{"formula": "MnAl", "sg": "Pm-3m", "xc": "vdW-DF", "density of states within about 0.4 eV of the Fermi level [states/eV per atom]": 1.081, "spin polarisation near the Fermi level [%]": -63.40, "largest spin moment on one atom [μB]": 2.003, "lab value": "MnAl (τ, P4/mmm): ordered moment 1.94 μB (for Mn)"}
{"formula": "La2Cu2Ga", "sg": "C2/m", "case": "Zn-for-Cu substitution, 1 of 14 replaced", "xc": "HSE06", "density of states within about 0.4 eV of the Fermi level [states/eV per atom]": 0.679}
{"formula": "YScIn2N4(100)", "sg": "I-4m2", "case": "thickness t = 4.7 Å", "xc": "HSE06", "ionization potential [eV]": 4.3}
{"formula": "V2PdAgS4(11-20)", "sg": "P-3m1", "case": "thickness t = 7.8 Å", "xc": "PET-OMat-S (machine-learned potential)", "surface energy [J/m2]": 0.9}